rev-vdW-DF2 gives atomic I coadsorbed with a pre-existing CO adlayer (3.6 nm⁻²) on Si-terminated CoSi2(111) (1.12 nm² of surface per periodic cell) a minimum adsorbate–surface I–Co distance of 2.71 Å and a minimum adsorbate–surface I–Si distance of 2.72 Å.